DFT results

According to SevenNet-0 (machine-learned potential), RbKNaAgF6 [No. 216] has a compression modulus of 31 GPa.
According to PBEsol, FeO2I [No. 12] has an atomic volume of 13.9 Å3/atom.
At the r2SCAN level, Sc5Ge3 [No. 193] (biaxially strained by -3% in the (0001) plane) (remark: doubtful: the average over energy may be far from the value at the Fermi level itself, and can even change the other way) shows an average DOS within approximately ±0.4 eV of the Fermi level of 0.529 states/eV per atom.
At the PBEsol+SOC level, InAl5P2As4 [No. 156] shows a me* of 0.34 m_e.
According to HISS, Mo2Al3 [No. 139] (biaxially strained by +2.4% in the (001) plane) has a theoretical band-gap energy of 0.00 eV.
According to PBEsol, Zn4TaNbO9 [No. 158] (remark: doubtful) has a mh* (harmonic average over directions) of 1.469 m_e.
According to MACE-MPA-0 (machine-learned potential), ScMn2 [No. 227] (remark: without LO-TO splitting) has a highest Γ-point phonon frequency of 268 1/cm.
According to r²SCAN+D3(BJ), ZrPt4Se8Te2 [No. 156] has a theoretical band-gap energy of 0.00 eV.